HgSr₂S₃ (Fdd2, no. 43) was studied in G0W0 with spin-orbit coupling, where its calculated E_gap equals 2.39 eV.